Computed values

Formula, Space group, Case, Theory, Remark, Result
YNiIn(10-10), "P-62m, no. 189", 12.7 Å thick film, HSE06, -, density of states within about 0.2 eV of the Fermi level 0.573 states/eV per atom
W₂Mo, -, "(101) thin film, around 12 Å thick, {310} surface in the parent cubic setting, substitutional V on the outermost W sites", optB86b-vdW, -, density of states within about 0.2 eV of the Fermi level 0.743 states/eV per atom
WMo6, I4/mmm, "(001) surface, 11.0 Å film", PBEsol, -, density of states within about 0.2 eV of the Fermi level 0.902 states/eV per atom
Ca₂MgAu(110), "P4/mmm, no. 123", 5.1 Å thick film, sX-LDA, doubtful, density of states within about 0.2 eV of the Fermi level 0.686 states/eV per atom
Hf4NbC2N3, Cm, "(010) surface, 6.8 Å film", HSE06, doubtful, density of states within about 0.2 eV of the Fermi level 0.226 states/eV per atom
Fe₂Pd₈Sb(100), "C2/m, no. 12", 6.7 Å thick film, HSE03, -, density of states within about 0.2 eV of the Fermi level 0.366 states/eV per atom; largest spin moment on one atom 3.647 μB
Ta₃WMn₂(101), "P4/mmm, no. 123", 11.7 Å thick film, r2SCAN, -, density of states within about 0.2 eV of the Fermi level 0.565 states/eV per atom; spin polarisation near the Fermi level 6.81 %; largest spin moment on one atom 4.126 μB
TaAu₅(010), "Amm2, no. 38", 4.2 Å thick film, HSEsol, -, density of states within about 0.2 eV of the Fermi level 0.366 states/eV per atom
Mg₃PdZn, "C2/m, no. 12", -, r2SCAN, -, density of states within about 0.2 eV of the Fermi level 0.275 states/eV per atom
Sr₄Mg₃Ag, "P4/mmm, no. 123", -, PBEsol, -, density of states within about 0.2 eV of the Fermi level 0.795 states/eV per atom; shear modulus (Hill average) 13.55 GPa; Young's modulus (Hill average) 34.13 GPa; elastic constant C11 35.23 GPa; elastic constant C12 17.40 GPa; elastic constant C13 18.63 GPa
Ir₃Rh₂(110), "I4/mmm, no. 139", 3.8 Å thick film, HSE06, -, density of states within about 0.2 eV of the Fermi level 1.161 states/eV per atom
BaCuAlSi₂(100), "I-4m2, no. 119", 4.3 Å thick film, r2SCAN, -, density of states within about 0.2 eV of the Fermi level 0.470 states/eV per atom
PdHg, "P2₁3, no. 198", -, WC, -, density of states within about 0.2 eV of the Fermi level 0.408 states/eV per atom
La₃Ni₃Ge₂(001), "Cmcm, no. 63", 7.9 Å thick film, PBEsol, -, density of states within about 0.2 eV of the Fermi level 0.974 states/eV per atom
NbCuAl, "I4mm, no. 107", -, HSE06, -, density of states within about 0.2 eV of the Fermi level 0.324 states/eV per atom; mean Fermi velocity 6.113 10⁵ m/s
CrFe3Sb4, P-3m1, "(10-10) surface, 3.4 Å film", TM, -, density of states within about 0.2 eV of the Fermi level 0.606 states/eV per atom; spin polarisation near the Fermi level -51.86 %; largest spin moment on one atom 3.624 μB
La5Ag4Cu, P4/mmm, "(110) surface, 10.4 Å film", HISS, -, density of states within about 0.2 eV of the Fermi level 0.805 states/eV per atom
Li₂NiO₂, -, "(0001) thin film, ≈10 Å thick, Li → Ag substitution at the outermost Li sites", AM05, -, density of states within about 0.2 eV of the Fermi level 0.596 states/eV per atom; spin polarisation near the Fermi level 45.63 %; largest spin moment on one atom 1.179 μB
MnFe3Co, Imm2, "(100) surface, 4.8 Å film", HSE06, "doubtful: the cells may differ in a second way, such as a distortion that only some of them made, so their differences needn't come from the stated change", density of states within about 0.2 eV of the Fermi level 0.231 states/eV per atom; spin polarisation near the Fermi level -13.08 %; largest spin moment on one atom 4.040 μB
NiAlP(110), "F-43m, no. 216", 15.4 Å thick film, TASK, -, density of states within about 0.2 eV of the Fermi level 0.127 states/eV per atom
TiIrPdCu, F-43m, "(110) surface, 8.5 Å film", rev-vdW-DF2, -, density of states within about 0.2 eV of the Fermi level 0.522 states/eV per atom
La6PSb5, C2/m, "(010) surface, 20.3 Å film", r2SCAN, -, density of states within about 0.2 eV of the Fermi level 0.206 states/eV per atom
Mg₂RuSn(11-20), "P6₃/mmc, no. 194", 9.1 Å thick film, r2SCAN, -, density of states within about 0.2 eV of the Fermi level 0.438 states/eV per atom
Au2GeBi2, P-1, "(010) surface, 12.0 Å film", vdW-DF3-opt1, -, density of states within about 0.2 eV of the Fermi level 0.469 states/eV per atom
SrPtGe(001), "P2₁3, no. 198", 13.2 Å thick film, r2SCAN, -, density of states within about 0.2 eV of the Fermi level 0.368 states/eV per atom
Hf₂MoPd(110), "Fm-3m, no. 225", 11.5 Å thick film, HSE06, -, density of states within about 0.2 eV of the Fermi level 0.559 states/eV per atom
Ta₄Nb₄Mo(100), "I4/mmm, no. 139", 9.8 Å thick film, PBEsol, -, density of states within about 0.2 eV of the Fermi level 1.014 states/eV per atom
Sc₆ZnBi₂(10-10), "P-62m, no. 189", 6.7 Å thick film, PBEsol, -, density of states within about 0.2 eV of the Fermi level 1.700 states/eV per atom
Hf₂Mo₃Si₄(100), "P2₁/c, no. 14", 12.5 Å thick film, HSE06, -, density of states within about 0.2 eV of the Fermi level 0.405 states/eV per atom
Rh₂Co, -, "(0001) thin film, around 13 Å thick, {111} surface in the parent cubic setting, substitutional Ag on the outermost Rh sites", MS-PBEl, -, density of states within about 0.2 eV of the Fermi level 0.862 states/eV per atom; spin polarisation near the Fermi level -51.53 %; largest spin moment on one atom 1.999 μB
LaRu₂Ge₂(100), "I4/mmm, no. 139", 6.4 Å thick film, TM, -, density of states within about 0.2 eV of the Fermi level 0.772 states/eV per atom
TlMnVCl₆, "P312, no. 149", -, PBEsol, -, density of states within about 0.2 eV of the Fermi level 0.733 states/eV per atom; spin polarisation near the Fermi level 100 %; shear modulus (Hill average) 9.18 GPa; Young's modulus (Hill average) 24.20 GPa; elastic constant C11 45.52 GPa; elastic constant C12 20.54 GPa